monoclinic Cd1 Mg2 Te4 Zn1 (Cm) (uniaxial strain ε = +1.5% along [010]) was studied in HSE06, where its theoretical electronic band gap equals 2.28 eV.
Within rSCAN, hexagonal Co1 Rh1 Ta1 (P6$_{3}$/mmc) (+3% (0001) biaxial strain) is found to have a theoretical electronic band gap of 0.00 eV.